Calculated properties

formula, space group, method, wavelength of the dip in reflectivity [nm], reflectance at the local minimum of the reflection spectrum [%]
Mg3Pd, P6_3cm, DFT-r2SCAN, 400, 56
MgAg5In2, I4/mmm, DFT-r2SCAN, 460, 62
Hf2Sb3Te, Cm, r²SCAN+rVV10, 700, 43
SrScMgPt2, I-4m2, DFT-r2SCAN, 470, 37
Y6C2PS3, C2/m, DFT-r2SCAN, 390, 24
LaZn3Ga, I4mm, DFT-r2SCAN, 690, 51
VCuGe2, P4/nmm, DFT-r2SCAN, 430, 48
Sc6Ag5, Immm, DFT-r2SCAN, 530, 36
RuIrP, F-43m, DFT-r2SCAN, 490, 37
Hf6TiSb2, P-62m, DFT-r2SCAN, 690, 53
BiScSe, P4/nmm, r²SCAN+rVV10, 390, 30
La6AgIn5, Cmmm, DFT-r2SCAN, 400, 49